Formula & Space group & Case & Functional & Remark & Solution energy at the highest saddle point, relative to bulk Sn [eV] \\
\hline
TiB$_2$ (titanium boride) & P6/mmm & $\mathrm{Sn_{i}}$ diffusion & optB86b-vdW on r2SCAN geometries & not checked against measurements; may not be converged with the cell's size; a lower path may be missing & 17.11 \\